Calculated properties

Task: estimate the LAK on r²SCAN geometries result for ZnO (P63mc) at a doping level of 2.6×10²¹ cm⁻³ (6.25% substitution of Zn by Mn) (neutral dopants in a periodic supercell, undoped r2SCAN lattice parameters, without SOC) (remark: not checked against measurements).
Answer: calculated Eg (undoped host) 1.464 eV and calculated doped-supercell band gap (filled to empty bands, sampled k-points) 0.380 eV